CuAgBr2 (P4/mmm) was studied in DFT (PBEsol), where its density of states within about 0.4 eV of the Fermi level equals 0.241 states/eV per atom, its shear modulus (Hill average) equals 12.14 GPa, its Young's modulus (Hill average) equals 34.07 GPa, its highest zone-centre vibration of the computed cell equals 164.5 cm⁻¹, its Poisson's ratio (Hill average) equals 0.403 and its longitudinal speed of sound in a polycrystal equals 3.360 km/s.

Within r2SCAN meta-GGA, B32 ZnLi is found to have a density of states within about 0.4 eV of the Fermi level of 0.292 states/eV per atom, a Drude plasma energy (mean over directions) of 8.062 eV and a resistivity times mean free path, ρλ (mean over directions) of 8.512 10⁻¹⁶ Ω m².